Computed values

At the DFT-r2SCAN level, Al2TiMg5 in C222, no. 21 shows a volume per atom of 19.8 Å^3/atom. At the DFT-HSE06 level, CdAg2SiS3Te in Cm, no. 8 shows a lattice parameter a of 8.254 angstrom, a unit-cell parameter b of 7.975 angstrom, a unit-cell parameter c of 7.174 angstrom, a crystallographic density D_x of 4.910 g/cm3, an average nearest-neighbor distance of 2.346 angstrom and a β (conventional cell) of 123.8 °. In experiments on Nb2O5 (orthorhombic, Pbam), the band gap is 3.5 eV. At the TM level, R-Nb2O5 in C2/m, no. 12 shows a theoretical smallest valence-to-conduction band gap at the same k-point of 3.047 eV. At the PET-OMat-S (machine-learned potential) level, Cu2P in Fm-3m, no. 225 shows a minimum optical phonon frequency ω_min at the Γ point (imaginary modes negative) of 146.7 cm-1.